First-principles data

Formula  Symmetry  System  Functional  Remark  Electron affinity [eV]
Rb2OsCl4Br2  I4/mmm  (100) surface, 10.7 Å slab  DFT-HSE06  doubtful: this k-mesh is coarse for a metal  5.12
KAsF6  R-3m  (11-20) surface, 7.5 Å film  DFT-HSE06  -  2.95
ordered MoSe0.5Te1.5  P2/m  two-dimensional (2D) nanosheet, 1 ML  rVV10  doubtful  3.85
InSnI3  C2/m  (110) surface, 8.6 Å slab  r2SCAN-L  -  3.34
LiBaBi  P63/mmc  (11-20) surface, 12.4 Å slab  DFT-PBEsol  -  2.97
PbFCl-type yttrium fluorosulfide  -  (100) surface, 3.7 Å slab  SG4  -  3.15
CdHg2Zn2Se5  I-4m2  (100) surface, 4.2 Å film  r2SCAN+D4  -  3.83
LaHBr2  P63/mmc  two-dimensional (2D) nanosheet, 3 layers thick  EV93  -  3.04